Simulation summary

| formula | case | method | remark | oxygen-17 quadrupolar coupling C_Q [MHz] | asymmetry parameter η of the electric field gradient tensor |
|---|---|---|---|---|---|
| reduced-density amorphous InGaZnO4 (ρ = 5.24 g cm⁻³) | O atom (bonded to 1 In, 1 Ga and 1 Zn; 3.67 Å from the defect) at an O vacancy holding two H (charge +2; as one H on metal and a hydroxyl; the missing O was bonded to 1 In, 1 Ga and 1 Zn; nearest metals Ga at 1.6 Å, Zn at 2.0 Å, Zn at 3.0 Å, In at 3.0 Å and In at 3.6 Å) | DFT-r2SCAN | such values missed their lab check; a learned potential made the glass | 5.28 | 0.48 |